Computed values

Calculations on the recoil ejection of Si(CH3)3 from the surface of α-cristobalite SiO2(101) with 2.4 OSiMe3 and 2.4 OH per nm² (1.63 nm² cell, 0 K, initial velocity along the outward normal given to the whole Si(CH3)3 unit, which is anchored by 1 Si-O bond and whose Si sits 2.25 Å below the top atom) with r2SCAN+rVV10 on r2SCAN geometries (remark: not checked against measurements) yield an unrelaxed removal energy of neutral Si(CH3)3 (all atoms fixed) of 6.34 eV.

Calculations on interstitial O near the interface of Hf0.5Zr0.5O2/SiO2 on Si(001) (0.6 Å into the Si from interface 1, the upper (001) face of Si against SiO2, bonded to 2 Si at charge 0, bonded to 2 Si at charge -2, Fermi level at the VBM of Si, against O2 molecules) with r²SCAN (remark: one site in one model; the defect moves or rebonds away from this site; not converged with the cell's size; not checked against measurements) yield a formation energy (q = 0) of -4.57 eV.

Calculations on a zero-bias MIM junction of FE Hf0.5Zr0.5O2(001) (Pca2_1) with Cr(110) on both sides (8 cation planes thick, ordered alloy, bcc Cr strained to fit the film, abrupt single-domain model, polarization counted from cubic fluorite, at the interface that the polarization points toward) with r2SCAN+rVV10 (remark: not checked against measurements; the electrode is strained by up to 5.4%) yield an interfacial separation (outermost film cations to first electrode plane) of 2.44 Å, a Δz_buckling (first electrode layer) of 0.59 Å, an electrode Bader charge (half nearest the interface) of 0.35 e/nm², a mean O Bader charge (outermost O sites of the film) of -1.31 e and a signed distance from the film's outermost cation plane to its outermost oxygen atom (outward positive) of 0.94 Å.

Calculations on an indium atom occupying a hafnium lattice site neighboring hydrogen at an interstitial site in baddeleyite-type hafnium oxide (charge-state-specific ground-state geometry) with r²SCAN (remark: the pair may not be bound; not checked against measurements) yield a (0/2-) defect level above the top of the valence band of 3.55 eV, a pressure coefficient of the energy separation from the VBM up to the (0/-2) level of 17 meV/GPa and a pressure coefficient of the (0/-2) transition level relative to the conduction band, as depth below the CBM of -12 meV/GPa.